Computed values

Formula	Space group	Method	Calculated band gap [eV]
ordered Cd$_{0.75}$Zn$_{0.25}$Te	P-4m2, no. 115	HSE06@PBE	1.6